Within HSE06 with spin–orbit coupling, the Cd0.375Mg0.625Se/CdS0.0625Se0.9375 heterojunction on GaSb(001) is found to have an electron barrier from Cd0.375Mg0.625Se into CdS0.0625Se0.9375 of -0.711 eV, a hole barrier from Cd0.375Mg0.625Se into CdS0.0625Se0.9375 of -0.368 eV, a theoretical bandgap of Cd0.375Mg0.625Se of 2.491 eV and a theoretical bandgap of CdS0.0625Se0.9375 of 1.412 eV.